a learned potential, quasi-harmonic to first order, on a structure that the potential relaxed and DFT didn't predicts that Sm2GeMoO8 in I-4m2, tetragonal has an average linear thermal expansion coefficient at 300 K (machine-learning potential) of 1.7 ×10⁻⁶ K⁻¹, an average coefficient of linear thermal expansion between 300 and 1000 K from a machine-learned interatomic potential of 2.5 ×10⁻⁶ K⁻¹, a Grüneisen γ (300 K, ML potential) of 0.29, a thermal pressure coefficient at 300 K from a machine-learning potential of 0.65 MPa/K, an α_a(300 K) from a machine-learned interatomic potential of -1.3 ×10⁻⁶ K⁻¹ and a linear thermal expansion coefficient along the b axis at 300 K from a machine-learned potential of -1.3 ×10⁻⁶ K⁻¹.
PET-OMAD, quasi-harmonic to first order (on a structure that the potential relaxed and DFT didn't) predicts that Bi2Ir in P2_1/c, monoclinic has an average linear thermal expansion coefficient at 300 K (machine-learning potential) of 10.0 ×10⁻⁶ K⁻¹, an average coefficient of linear thermal expansion between 300 and 1000 K from a machine-learned interatomic potential of 10.2 ×10⁻⁶ K⁻¹ and a Grüneisen γ (300 K, ML potential) of 1.75.
a learned potential, quasi-harmonic to first order, on a structure that the potential relaxed and DFT didn't gives CdMg2F6 in P-31m, trigonal an average linear thermal expansion coefficient at 300 K (machine-learning potential) of 8.7 ×10⁻⁶ K⁻¹, an average coefficient of linear thermal expansion between 300 and 1000 K from a machine-learned interatomic potential of 10.6 ×10⁻⁶ K⁻¹, a Grüneisen γ (300 K, ML potential) of 0.83, a thermal pressure coefficient at 300 K from a machine-learning potential of 2.37 MPa/K, an α_a(300 K) from a machine-learned interatomic potential of 9.2 ×10⁻⁶ K⁻¹ and a linear thermal expansion coefficient along the b axis at 300 K from a machine-learned potential of 9.2 ×10⁻⁶ K⁻¹.
a learned potential, quasi-harmonic to first order, on a structure that the potential relaxed and DFT didn't predicts that In5NaSe5S3 in R3m, rhombohedral has an average linear thermal expansion coefficient at 300 K (machine-learning potential) of 9.1 ×10⁻⁶ K⁻¹, an average coefficient of linear thermal expansion between 300 and 1000 K from a machine-learned interatomic potential of 9.6 ×10⁻⁶ K⁻¹, a Grüneisen γ (300 K, ML potential) of 1.04, a thermal pressure coefficient at 300 K from a machine-learning potential of 1.61 MPa/K, an α_a(300 K) from a machine-learned interatomic potential of 9.8 ×10⁻⁶ K⁻¹ and a linear thermal expansion coefficient along the b axis at 300 K from a machine-learned potential of 9.8 ×10⁻⁶ K⁻¹.